H(ads) on Ru(0001) predosed with H to 13.8 atoms per nm² (in-plane cell area 1.02 nm²) was studied in rev-vdW-DF2 (remark: this method missed its lab check on clean surfaces), where its formation energy referenced to gas-phase H₂ equals -0.50 eV and its adsorption energy penalty vs. the clean surface (positive = weaker binding) equals 0.12 eV.

amorphous InGaZnO₄ (quenching rate = 3 K/ps) with one O atom replaced by N (fourfold O site in the pristine host with Zn at 1.98 Å and In at 2.15, 2.17 and 2.19 Å, EF = EC, ½N₂ and ½O₂ as references) was studied in HSE (remark: a learned potential made the glass; not checked against measurements, and a related check on crystals missed; a single hole may be bound too weakly; one site in one model), where its defect formation energy, q = 0 equals 5.21 eV.

Within optB88-vdW//rev-vdW-DF2, flake-C13 adsorbed on Rh(111) (flake-C13: three fused rings of six bare carbon atoms, around one that they share) (remark: the same calculation in rev-vdW-DF2 missed its lab check) is found to have an E_form using CH₄ gas and H₂ gas as references of 20.92 eV.

Within r2SCAN+rVV10//rev-vdW-DF2, Mo(CO)₂(NO) adsorbed on the Mo (321) facet (remark: the same calculation in rev-vdW-DF2 missed its lab check; some starts fell apart, so it may be short-lived) is found to have a formation energy E_f with respect to solid molybdenum and gaseous CH₄, H₂O, NH₃ and H₂ of 1.89 eV.